Simulation summary

Zn at the coincidence-site interface formed by joining Mo(110) to Ti(0001), most stable site, one solute atom per 1.05 nm², matched at 15:14 surface cells, rotated by 0.4°, Ti strained by 1.4% and -0.6% / r2SCAN (remark: an idealized interface, with no sites tried inside the Ti; the partner has distorted) / nearest Ti neighbour distance from the Zn solute: 2.63 Å / nearest Mo neighbour distance from the Zn solute: 2.69 Å / Hirshfeld-partitioned magnetic moment of solute Zn: 0.01 μ_B / Zn solute Voronoi volume: 16.0 Å^3